Simulation summary

amorphous In-Ga oxide (In:Ga = 1:2), In atom (neighbours O at 2.09, 2.17, 2.17, 2.19 and 2.26 Å; nearest metal Ga at 3.04 Å; 2.43 Å from the defect) at an O vacancy (charge +1; the missing O was bonded to 2 In and 1 Ga; nearest metals Ga at 1.9 Å, In at 2.1 Å, In at 2.4 Å, Ga at 3.0 Å and Ga at 3.4 Å) by HSE06 on r2SCAN geometries (remark: a learned potential made the glass; this form is never the stable one in HSE06) => s-channel spin population in the atom's projector augmented-wave sphere 0.002 electrons, p-orbital spin population in the atom's PAW sphere 0.000 electrons, d component of the site-projected spin magnetisation (PAW sphere) 0.000 electrons
δ-Ni2Si, r2SCAN structure, axes b < a < c by LAK + Boltzmann transport with a constant mean free path (remark: not checked against measurements) => orbital contribution to the transverse MR ratio (3-axis avg., B·λ = 100 T·nm) 0.92 %, orbital contribution to the transverse MR ratio (3-axis avg., B·λ = 1000 T·nm) 22 %, orbital Δρ/ρ (B ∥ I, three-axis average, Bℓ = 100 T nm) 0.58 %, orbital Δρ/ρ (B ∥ I, three-axis average, Bℓ = 1000 T nm) 12 %
product complex of the gas-phase silylation Al(CH3CH(CH3)O)(CH3)2 + Si2H6 → Al(SiH3)(CH3)2 + SiH3OCH(CH3)2, singlet by r2SCAN-D4//ωB97X-D3(BJ) (remark: not checked against measurements) => ΔH_298 with respect to the isolated reactants -27.2 kJ mol⁻¹
pair of neutral Mg and Sr atoms in vacuum, lowest electronic state found, relative to the separate atoms by scalar-relativistic CCSD(T) (remark: not checked against measurements) => pair potential V(r) at r = 0.6 Å 550.5 eV, pair potential V(r) at r = 0.7 Å 326.2 eV, pair potential V(r) at r = 0.8 Å 207.1 eV, pair potential V(r) at r = 0.9 Å 140.1 eV, pair potential V(r) at r = 1 Å 98.98 eV, pair potential V(r) at r = 1.1 Å 71.16 eV